Q: What does r2SCAN+SOC give for Ga4N2PAs [R3m]?
A: The E_f is -0.23 eV atom⁻¹.

Q: What does hybrid DFT (HSE06) give for TiVZn4 [P4/mmm]?
A: The E_f is -0.09 eV atom⁻¹.

Task: estimate the MACE-MPA-0 (machine-learned potential) result for ordered Rb0.5Na0.5MgAs [P4mm].
Answer: E_f -0.62 eV atom⁻¹

Task: estimate the DFT (PBEsol) result for ordered Hg0.2Zn0.8S0.8Se0.2 [Imm2].
Answer: E_f -0.66 eV atom⁻¹

Task: estimate the WC result for ordered Mg0.75Zn0.25Te [R-3m].
Answer: E_f -0.66 eV atom⁻¹

Task: estimate the MS0 result for Sr2CdP2 [Cmc21].
Answer: E_f -0.99 eV atom⁻¹

Q: What does r2SCAN+D3(BJ) give for SrCaMgPAs [Cmc21]?
A: The E_f is -1.31 eV atom⁻¹.

Q: What does WC give for NaSrTeI [R3m]?
A: The E_f is -1.51 eV atom⁻¹.

Q: What does PET-OMat-S (machine-learned potential) give for AgAl2B6 [P6/mmm]?
A: The E_f is 0.20 eV atom⁻¹.

Task: estimate the hybrid DFT (HSE06) result for HgGa4P4Se [R3m].
Answer: E_f -0.45 eV atom⁻¹

Q: What does DFT (PBEsol) give for Au5Sn [C2/m]?
A: The E_f is -0.05 eV atom⁻¹.
In the lab, Au5Sn (ζ′, hcp, R32) shows a formation enthalpy of -34.8 kJ/mol, or -0.0601 eV/atom.

Q: What does DFT (r2SCAN) give for Ca2Sc3GaTe8 [Pm]?
A: The E_f is -1.22 eV atom⁻¹.

Task: estimate the DFT (PBEsol) result for CaCdC4N4S4 [C2].
Answer: E_f -0.12 eV atom⁻¹

Task: estimate the hybrid DFT (HSE06) result for ScCdPd4 [F-43m].
Answer: E_f -0.66 eV atom⁻¹

Task: estimate the mBEEF result for AsPTe3 [Cm] (remark: doubtful: it includes the strain energy of another functional's geometry).
Answer: E_f 0.13 eV atom⁻¹

Q: What does optB88-vdW give for GaAlIn2SbAs3 [Pmm2]?
A: The E_f is -0.28 eV atom⁻¹.

Q: What does r2SCAN+SOC give for ordered Cd0.8Zn0.2Se0.2Te0.8 [I-4m2] (remark: doubtful: it includes the strain energy of another functional's geometry)?
A: The E_f is -0.59 eV atom⁻¹.

Task: estimate the SevenNet-0 (machine-learned potential) result for Na3H2F [I4/mmm].
Answer: E_f -1.02 eV atom⁻¹

Q: What does hybrid DFT (HSE06) give for SnS2 [Pbcn]?
A: The E_f is -0.21 eV atom⁻¹.
As measured, SnS2 (P-3m1) has a formation enthalpy of -153.6 kJ/mol (298 K).

Task: estimate the rSCAN result for SrZnInSi2 [Imm2].
Answer: E_f -0.18 eV atom⁻¹

Task: estimate the optPBE-vdW result for V2Si [I4/mcm].
Answer: E_f -0.36 eV atom⁻¹

Task: estimate the PBEsol+D3(BJ) result for ordered ZnGe0.5Si0.5P2 [I-4] (remark: doubtful: it includes the strain energy of another functional's geometry).
Answer: E_f -0.22 eV atom⁻¹

Q: What does MACE-MPA-0 (machine-learned potential) give for LaCu2Ga3 [P6/mmm]?
A: The E_f is -0.44 eV atom⁻¹.

Task: estimate the DFT (r2SCAN) result for Sc2C [P63/mmc].
Answer: E_f -0.59 eV atom⁻¹

Task: estimate the DFT (r2SCAN) result for Sc2TiGaC [P4/mmm].
Answer: E_f -0.77 eV atom⁻¹

Q: What does DFT (PBEsol) give for Mg2PtAuGa [C2/c]?
A: The E_f is -0.61 eV atom⁻¹.

Q: What does r2SCAN+rVV10 give for CaMg2Au2 [I4/mmm]?
A: The E_f is -0.63 eV atom⁻¹.

Q: What does DFT (r2SCAN) give for HfZr4MoN6 [P3m1]?
A: The E_f is -1.57 eV atom⁻¹.

Task: estimate the BEEF-vdW result for HfNbCSb [P63mc].
Answer: E_f -0.60 eV atom⁻¹

Q: What does LAK give for YV2Ga2 [I4/mmm] (remark: doubtful: it includes the strain energy of another functional's geometry)?
A: The E_f is -0.33 eV atom⁻¹.

Task: estimate the optB86b-vdW result for Cd4MgSe5 [R-3m] (remark: doubtful: it includes the strain energy of another functional's geometry).
Answer: E_f -0.64 eV atom⁻¹

Task: estimate the PET-OMat-S (machine-learned potential) result for TiNbMo2 [Pm].
Answer: E_f -0.07 eV atom⁻¹